Computed values

Formula; Case; Method; Remark; E_TS(covered) − E_TS(clean), both relative to the gas phase [eV]
reaction Rh(EtCp)(cod)* + O* → Rh(cyclo[C(CHCH3)CHCHCHCH])(cod)* + OH* on Rh(211) precovered with 7.9 O per nm²; 1.78 nm² cell, cod: 1,5-cyclooctadiene; r2SCAN+rVV10//rev-vdW-DF2; "the same calculation in rev-vdW-DF2 missed its lab check on clean surfaces' barriers; the layer rearranges into a higher form than its reference, and a lower one may exist; the slab's lower magnetic state isn't used; it binds differently on the clean surface; the clean surface's cell may differ in width"; 2.59
N2O* → NO* + N* on Mo(110) already carrying 1.8 × 10¹⁴ CH2CHCHCH2/cm²; slab cell with a surface area of 1.12 nm²; rev-vdW-DF2; "this method missed its lab check on clean surfaces' barriers; the layer has a lower arrangement that the search missed; the layer rearranges into a higher form than its reference, and a lower one may exist; the clean surface's value is doubtful"; -0.03
reaction RuO(EtCp)* → Ru(EtCp)* + O* on Ru(10-15) precovered with 11.8 O per nm²; slab cell with a surface area of 1.35 nm²; rev-vdW-DF2; "this method missed its lab check on clean surfaces' barriers; the layer rearranges into a higher form than its reference, and a lower one may exist; the search may have missed a lower arrangement of the layer; it binds differently on the clean surface"; 3.34
reaction Ir(CH2CHCHCH2)(Cp)* → Ir(Cp)* + CH2CHCHCH2* on Ir(111) precovered with 1.9 (Cp) per nm²; slab cell with a surface area of 1.61 nm²; RPBE//rev-vdW-DF2; "the layer has a lower arrangement that the search missed; DFT didn't follow the whole path; it binds differently on the clean surface; the clean surface's value is doubtful"; 1.14